DFT results

| formula | space group | system | theory | remark | substitution energy [eV] |
|---|---|---|---|---|---|
| U2Co2Al | P4/mbm | Fe substituting for Co, 1 in 12 | r²SCAN | - | 0.30 |
| Sc3PdAg3O8 | C2/m | Cd_Ag (site 2 of 2), 1 in every 6 substituted | MACE-MPA-0 (machine-learned potential) | doubtful: the cells may differ in a second way, such as a distortion that only some of them made, so their differences needn't come from the stated change | -0.68 |
| ordered In0.625Al0.375P0.875Sb0.125 | Pm | As_P (site 7 of 7), 1 in every 14 substituted | r²SCAN | - | 0.03 |
| Nb9Mo7 | Pm-3m | W_Nb (next to 8 Nb), 1 in every 18 substituted | r2SCAN+SOC | doubtful: it includes the strain energy of another functional's geometry | -0.02 |
| Ga3BAs4 | P1 | Si_B, 1 in every 4 substituted | PET-OMat-S (machine-learned potential) | - | -0.56 |
| double perovskite strontium aluminum niobate | - | Cu_Nb, 1 in every 4 substituted | r²SCAN | - | 11.98 |
| K2HF | P4/mmm | Cs_K (next to 4 F and 2 H), 1 in every 16 substituted | MACE-MPA-0+D3(BJ) (machine-learned potential) | - | 0.33 |
| LiCu3MnSe4 | P-43m | Cr substituting for Mn, 1 in 4 | GGA-PBEsol | - | -0.07 |
| Hf6InSb | Pm-3 | Sn_Sb, 1 in every 4 substituted | vdW-DF2 | - | 0.05 |
| ordered In0.5Al0.5S | Ima2 | Ge_Al, 1 in every 8 substituted | PET-OMat-S (machine-learned potential) | - | 2.73 |
| Zr5Te6 | P-3m1 | Ru substituting for Zr (site 1 of 4), 1 in 15 | optB86b-vdW | doubtful: it includes the strain energy of another functional's geometry | 3.46 |
| Zr3GeO8 | I-42m | Pd_Ge, 1 in every 4 substituted | r²SCAN | - | 6.33 |
| BiTe2 | C2/m | P_Te (site 3 of 4), 1 in every 24 substituted | rVV10 | doubtful | 0.82 |
| Hf3Te2 | I4/mmm | K_Hf (13-fold site), 1 in every 15 substituted | r²SCAN | doubtful: it includes the strain energy of another functional's geometry | 2.40 |
| ZrSn3Se8 | P2/m | As substituting for Se (site 1 of 3), 1 in 16 | LDA | doubtful: it includes the strain energy of another functional's geometry | 1.37 |
| SrZn11 | I41/amd | Hg_Zn (site 1 of 3), 1 in every 22 substituted | N12 | doubtful: it includes the strain energy of another functional's geometry | 0.12 |
| NbAu2 | P6/mmm | Mn_Nb, 1 in every 9 substituted | GGA-PBEsol | doubtful | 1.21 |
| Nb5Ga4 | P63/mcm | In substituting for Ga (9-fold site), 1 in 16 | HSE | - | 1.08 |
| ScAu5 | P-62m | Cu_Au (next to 10 Au and 2 Sc), 1 in every 30 substituted | HSE | doubtful: it includes the strain energy of another functional's geometry | 0.04 |
| Sc6Si2C | Fm-3m | Zr_Sc, 1 in every 24 substituted | HSE | - | 0.04 |
| wurtzite-stannite MgCu2SiSe4 | - | Cd_Si, 1 in every 4 substituted | GGA-PBEsol | - | 1.08 |
| ordered ScP0.5As0.5 | R-3m | N_P, 1 in every 13 substituted | r²SCAN | - | 0.88 |
| Cu4NiSi2S7 | P1 | Ga_Si, 1 in every 4 substituted | r²SCAN | doubtful: it includes the strain energy of another functional's geometry | -0.11 |
| Ni3Au3Te8 | R-3m | In_Au (6-fold site), 1 in every 6 substituted | r²SCAN | - | -0.53 |
| In2GaAs3 | Pm | Sn_As (site 3 of 6), 1 in every 12 substituted | GGA-PBEsol | - | 1.29 |
| AgCd2AlTe4 | I-42m | Bi_Te, 1 in every 16 substituted | LDA | doubtful: it includes the strain energy of another functional's geometry | 1.71 |
| Mn2CoIn | F-43m | Ni_Co, 1 in every 8 substituted | GGA-PBEsol | doubtful | -0.16 |
| AlB6N7 | C2 | Si substituting for B (site 3 of 3), 1 in 24 | optB88-vdW | doubtful: it includes the strain energy of another functional's geometry | 4.00 |
| ordered Mg0.5Cd0.25Zn0.25Se | I-42m | S_Se, 1 in every 16 substituted | HSE | doubtful: it includes the strain energy of another functional's geometry | -0.18 |
| MgVO2 | C2/m | Y_Mg, 1 in every 8 substituted | HSE | doubtful: it includes the strain energy of another functional's geometry | 1.75 |
| Zn2PBr | P-4m2 | Se substituting for Br, 1 in 8 | r²SCAN | - | 1.08 |
| orthorhombic cadmium stannate | - | Si_O (5-fold site), 1 in every 16 substituted | r²SCAN | - | 7.16 |